## LiHfIrSi (F-43m)
PET-OMat-S (machine-learned potential) results
longitudinal wave speed c_L in a polycrystal: 4.810 km/s
transverse elastic wave velocity in the polycrystal: 2.584 km/s
Debye temperature from elastic constants: 350.5 K